Computed values

When gaseous GeMe2(OMe)2 (name: dimethoxydimethylgermane) is calculated with r2SCAN-D4//ωB97X-D3(BJ) (remark: not checked against measurements), the IP_vert is 9.05 eV and the IE_ad is 8.77 eV.
When the etch step (*O)SiF3 + H(g) → *O• + SiHF3(g) (H• breaking the last Si-O back bond, from the Si side; once the site has reacted with 2 HF) on α-cristobalite SiO2(101) slab with a surface concentration of 4.9 F atoms per nm² (in-plane supercell area: 1.63 nm2) is calculated with RPBE//r2SCAN+rVV10 (remark: r2SCAN+rVV10 missed its lab check on barriers; semilocal DFT tends to lower or remove radicals' barriers), the E(TS) − E(adsorbed state) is 1.73 eV, the E_TS − E_separated reactants is 1.76 eV, the E_TS − E_products(ads) is 0.55 eV and the max_(i<j) (E_j − E_i) along the reaction path, including desorption is 1.76 eV.
When cyclo[CH(SiH3)CHCHCHCH]* ⟶ cyclo[CH(SiH2)CHCHCHCH]* + H* on NiSi2(111) with Si termination is calculated with optB88-vdW//rev-vdW-DF2 (remark: not checked against measurements), the Δ_rE for separately adsorbed species is -0.48 eV.
We ran PBE0-D3(BJ)/SMD//B3LYP-D4 with no outer waters on the aqueous conversion of [MoO2(C6H7O7)(OH)] (distorted octahedral, singlet, ligand bound by 1 alcohol O and 2 carboxyl O, protonated at carboxyl O ×3) to [MoO(C6H6O7)(OH)2] (octahedral, singlet, ligand bound by 1 alcohol O and 2 carboxyl O, protonated at carboxyl O ×2) (balanced by liquid water; ligand, in any protonation state: citrate) (remark: not checked against measurements) and found that its ΔG°(25 °C) is 5.3 kJ/mol.
When a single gas-phase pair of neutral P and As atoms (lowest-energy electronic solution found, vs. two non-interacting atoms) is calculated with scalar-relativistic LDA (remark: not checked against measurements), the energy relative to the separated atoms at R = 1.1 Å is 50.35 eV, the energy relative to the separated atoms at R = 1.2 Å is 31.11 eV, the energy relative to the separated atoms at R = 1.3 Å is 17.73 eV, the energy relative to the separated atoms at R = 1.4 Å is 8.608 eV, the energy relative to the separated atoms at R = 1.5 Å is 2.561 eV and the energy relative to the separated atoms at R = 1.6 Å is -1.303 eV.
When gaseous Y(SH)2⁻ (anion of: bis(sulfanyl)yttrium) is calculated with ωB97M-V//ωB97X-D3(BJ), the spin multiplicity of the ground state is 1.
When the polar dissociation of an isolated FeS2 molecule to FeS⁺ and S⁻ by electron impact is calculated with r2SCAN-D4//ωB97X-D3(BJ) (remark: not checked against measurements; a ground state's spin is unsure), the 0 K thermochemical limit for the reaction is 8.93 eV.
We ran r2SCAN+rVV10 on the monoclinic polymorph of HfO2 (space group P21/c) (ε_xx = ε_yy = -2% referred to the polar phase's (011) plane, this phase's own lowest-energy orientation) and found that its monoclinic cell angle is 96.7 degrees, its cell volume divided by the number of cation sites is 34.96 Å3 and its mean in-plane stress (tensile positive) is 4.6 GPa.
We ran GGA-PBEsol on wurtzite AlN alloyed with Ca and Hf at 16.7% and 16.7% of the cation sites, respectively (no applied stress, one SQS realization with cell contents Al32Ca8Hf8N48, uniformly poled (one domain)) (remark: the same calculation in r2SCAN+rVV10 missed its lab check) and found that its piezoelectric strain coefficient d33 is 16.6 pm/V, its piezoelectric strain coefficient d31 is -6.8 pm/V, its piezoelectric strain coefficient d15 is -4.3 pm/V and its thin-film piezoelectric coefficient d33,f along c, substrate-clamped is 9.03 pm/V.
We ran PBE0-D3(BJ)//ωB97X-D3(BJ) on the gas-phase dissociative electron attachment e⁻ + Ir(iPr-amd) → Ir⁻ + iPr-amd (iPr-amd: N,N'-diisopropylacetamidinato) (remark: not checked against measurements) and found that its 0 K thermochemical limit for the reaction is 1.67 eV.
We ran ωB97M-V//ωB97X-D3(BJ) on gaseous C6H17O3Si3 (SMILES [CH2][Si]1(C)O[Si](C)(C)O[Si](C)(C)O1) (remark: not checked against measurements) and found that its AIE (cation rearranges) is 6.03 eV.
We ran ωB97M-V//ωB97X-D3(BJ) on Ag⁻ production from gas-phase AgBr by electron attachment with Br atom loss (remark: not checked against measurements; includes a large, rough spin-orbit shift) and found that its 0 K thermochemical limit for the reaction is 1.78 eV.